## BaSr2(AsO4)2 (R-3m, no. 166)
r²SCAN results
incompressibility: 87 GPa

## calcium-ferrite-type CaCr2O4
r2SCAN+U shifted to the HSE06 gap results
refractive index extrapolated to infinite wavelength: 2.10
electronic part of the relative permittivity (εel): 4.42
index of refraction at 589 nm: 2.15
long-wavelength Δn: 0.051
birefringence at 589 nm: 0.054
Abbe number (νd): 33

## Fe2IrSi (F-43m, no. 216)
r²SCAN results
DOS at EF with SOC: 0.39 per eV per atom
atomisation energy per atom including spin-orbit effects: 5.42 eV atom⁻¹

## ScCoCuIn (F-43m)
r²SCAN results
nearest-neighbour Co–In distance: 2.75 Å
nearest-neighbour Sc–Co distance: 2.75 Å
nearest-neighbour Sc–Cu distance: 2.75 Å

## Ba2GdBiO6 (C2/m, no. 12)
r²SCAN results
formation enthalpy: -2.63 eV atom⁻¹

## Ca4MgZnIn2 (R-3m, no. 166)
r²SCAN results
remark: metallic, and in good metals electrons carry most of the heat
bulk-to-shear modulus ratio: 1.56
P-wave velocity VP: 4.28 km/s
transverse sound velocity: 2.52 km/s
Debye sound velocity vD: 2.79 km/s
ΘD: 275 K
κL,min: 0.57 W/(m K)

## CaY2Se3 (Immm, no. 71)
r²SCAN results
intensity reflection coefficient at 450 nm: 7 %
intensity reflection coefficient at 550 nm: 17 %
intensity reflection coefficient at 633 nm: 55 %
intensity reflection coefficient at 650 nm: 61 %

## Sr2Cu3Ga (Fmmm, no. 69)
r²SCAN results
real part of the dielectric constant at a wavelength of 633 nm: -11
ε2 at 633 nm: 8.3

## Ba2BiNpO6 (C2/m, no. 12)
r2SCAN shifted to the HSE06 gap results
refractive index extrapolated to infinite wavelength: 2.16
electronic part of the relative permittivity (εel): 4.67
index of refraction at 589 nm: 2.23
long-wavelength Δn: 0.030
birefringence at 589 nm: 0.035
Abbe number (νd): 20

## PbCdZnO4 (Imma, no. 74)
r²SCAN results
electron effective mass along c: 0.18 mₑ
conduction-band effective mass along a: 0.18 mₑ
me*[010]: 0.22 mₑ

## Y8Sb3AsTe4 (R-3m, no. 166)
r2SCAN+rVV10 results
volume-specific absorption cross-section σ_abs/V of a small sphere in H₂O (400–700 nm): 11 μm²/μm³
volume-specific absorption cross-section σ_abs/V of a small sphere in H₂O (700–1350 nm): 17 μm²/μm³

## Sr3AuIn3Ge2 (P-62m, no. 189)
r²SCAN results
color coordinate L*: 82
redness (a*): 1
colour coordinate b*: 5
C* value in CIELAB color space: 5

## Y2Co3Si5 (C2/c, no. 15)
r²SCAN results
elastic tensor component C11: 281 GPa
elastic tensor component C12: 112 GPa
elastic tensor component C13: 69.4 GPa
elastic tensor component C22: 252 GPa
elastic tensor component C23: 89.9 GPa
elastic tensor component C33: 258 GPa

## CsNa2Pb2Br7 (I4/mmm, no. 139)
r2SCAN+rVV10 results
computed E_gap: 2.32 eV

## Co2CrGa Heusler alloy
r²SCAN results
electron occupation of the 4p subshell per gallium atom: 2.6
Ga 4p-band center vs. EF (occupied states): -3.72 eV

## La2Ag3AuZn4 (P-4m2)
r²SCAN results
computed E_gap: 0.00 eV